Calculated properties

formula  symmetry  case  experiment  method  result
Ti2SiO6  P-1  -  -  r2SCAN  formation energy -3.15 eV/atom
bismuth orthoniobate  Cmc21, orthorhombic  -  BiNbO4 (phase not stated): band gap = 2.6 eV  DD-r2SCANH with spin-orbit coupling  calculated band gap 4.27 eV
V8WGe (vanadium tungsten germanide)  C2/m, monoclinic  -  -  r2SCAN  largest atomic moment 0.49 μB; magnetisation 0.13 T; size of the spin polarisation at Fermi level 2 %; lead of parallel spins over the best other order 6.7 meV per magnetic atom
ErNi4B  P6/mmm  -  -  r2SCAN  bulk modulus 180 GPa
Pt3CTe  Pc  -  -  r2SCAN+rVV10  density 13.46 g/cm³; energy above competing phases 73 meV/atom; cohesive energy 5.79 eV/atom; states at Fermi level 0.75 per eV per atom
BeScON  Pca21, orthorhombic  -  -  r2SCAN  Debye mean of the sound speeds 6.35 km/s; highest sound speed in any direction 10.68 km/s; lowest sound speed in any direction 4.29 km/s; acoustic impedance of a polycrystal 36.5 MRayl; least lattice thermal conductivity at 300 K by Cahill's model 1.69 W/(m K)
intermetallic Ni2Pd2Au  P4/mmm, tetragonal  -  -  r2SCAN  volume 13.8 Å³/atom
LiI  P63/mmc  -  -  derived from diffusion Monte Carlo on cohesion (with LDA's fixed nodes) and from the RPA on formation and cohesion (on r2SCAN's orbitals)  shortfall of the RPA's cohesive energy 0.18 eV per atom
Si3O6Br  C2/m, monoclinic  -  -  DD-RSH-CAM with spin-orbit coupling  calculated excess of the least direct gap over the band gap by DD-RSH-CAM 0.00 eV
NiSbAs  Cc, monoclinic  -  -  HSEsol  formation energy -0.22 eV/atom
Mg3V7Si5O20  C2/m, monoclinic  -  -  r2SCAN+U  formation energy -2.76 eV/atom
Cr4Si3 (chromium silicide)  I222, orthorhombic  -  -  r2SCAN  density 5.36 g/cm³; energy above competing phases 105 meV/atom; cohesive energy 4.11 eV/atom; states at Fermi level 0.56 per eV per atom
Ag5SbPON  P21, monoclinic  -  -  r2SCAN+rVV10  density 7.77 g/cm³; energy above competing phases 70 meV/atom; cohesive energy 3.69 eV/atom; states at Fermi level 0.18 per eV per atom
GaHF4  P-1  -  -  r2SCAN+rVV10  density 4.01 g/cm³; energy above competing phases 6 meV/atom; cohesive energy 4.00 eV/atom
Ni2Ge3  P63/mmc  no spin  -  r2SCAN  volume 14.6 Å³/atom
MoFeGe  F-43m  -  -  r2SCAN+rVV10  volume 14.4 Å³/atom
MoO2  Fm-3m  -  -  r2SCAN+U  largest atomic moment 1.32 μB; magnetisation 0.77 T; lead of parallel spins over the best other order 25 meV per magnetic atom
Co2Si3 (cobalt silicide)  P-3m1, trigonal  (0001) facet, spin polarisation off  -  r2SCAN  work function 4.76 eV
Ta5C3 (tantalum carbide)  C2/m, monoclinic  -  -  r2SCAN  net magnetic moment 0.00 μB/atom
intermetallic Au2Al  Fm-3m, cubic  -  Au2Al (γ): formation enthalpy = -104.7 kJ/mol, or -0.3617 eV/atom  the learned potential PET-MAD, at its own relaxed structure and not DFT's  volume in a learned potential, at its own relaxed structure 18.50 Å³ per atom; formation energy in a learned potential, at its own relaxed structures -0.292 eV per atom; energy above rivals in a learned potential, at its own relaxed structures 27 meV per atom
intermetallic FeInSn2  P-3m1, trigonal  spin polarisation off  -  r2SCAN  density 7.89 g/cm³; cohesive energy 3.13 eV/atom; states at Fermi level 0.77 per eV per atom
Pb2Au4O8(O2)  P2/c, monoclinic  -  -  r2SCAN+rVV10  density 9.19 g/cm³; energy above competing phases 148 meV/atom; cohesive energy 3.53 eV/atom
cubic CoSe2  Pa-3  double counting: fixed, bands: r2scan, kelvin: 600  CoSe2 (pyrite, Pa-3): band gap = 0 eV (a metal, no gap)  r2SCAN+DMFT at 600 K with a fixed double counting, paramagnetic  paramagnet's gap by DMFT 0.0 eV; paramagnet's largest lasting local moment along one axis by DMFT 0.57 μB; largest instantaneous local moment along one axis by DMFT 1.44 μB
YGeRuO6  P312  -  -  r2SCAN+rVV10  net magnetic moment 0.00 μB/atom